Computed values

When MgMn$_{6}$AlGa$_{2}$As$_{3}$ (space group P$\bar{6}$m2) is calculated with LAK, the total magnetic moment per atom is 1.15 μB/atom.
We ran GGA-PBE on the (11$\bar{2}$0) face of RhCo (space group R$\bar{3}$m) (d$_{slab}$ = 5.2 Å) and found that its total magnetic moment per atom is 1.43 μB/atom.
When a 2D sheet of Mn$_{2}$SbPSe$_{6}$ is calculated with GGA-PBE, the total magnetic moment per atom is 0.80 μB/atom.
Measurements on CoFe (CsCl type (B2), Pm-3m) find a saturation moment per atom of 2.35 μB (atomically ordered). When CoFe (space group Cmmm) is calculated with r²SCAN, the total magnetic moment per atom is 2.34 μB/atom.
When the (0001) face of dhcp Co (space group P6$_{3}$/mmc) (d$_{slab}$ = 10.1 Å) is calculated with GGA-PBE, the total magnetic moment per atom is 1.65 μB/atom.
We ran GGA-PBE on the (10$\bar{1}$0) face of CoPd (space group R$\bar{3}$m) (d$_{slab}$ = 5.4 Å) and found that its total magnetic moment per atom is 1.12 μB/atom.
We ran GGA-PBE on the (10$\bar{1}$0) face of RuCo (space group P$\bar{3}$m1) (d$_{slab}$ = 9.2 Å) and found that its total magnetic moment per atom is 0.82 μB/atom.
When EuAg$_{3}$Au$_{2}$ (space group Cmmm) is calculated with GGA-PBEsol, the total magnetic moment per atom is 1.18 μB/atom.
We ran GGA-PBEsol on K2NiF4-type Sr$_{2}$VO$_{4}$ and found that its total magnetic moment per atom is 0.12 μB/atom.
When a 2D sheet of VOClBr (space group Imm2) (3L) is calculated with vdW-DF-C09, the total magnetic moment per atom is 0.25 μB/atom.
When the (11-20) surface of RuCoCu2 (space group P3m1) (7.7 Å film) is calculated with r²SCAN, the total magnetic moment per atom is 0.67 μB/atom.
We ran GGA-PBEsol on the (110) face of L10 NiFe (space group P4/mmm) (d$_{slab}$ = 8.7 Å) and found that its total magnetic moment per atom is 1.68 μB/atom.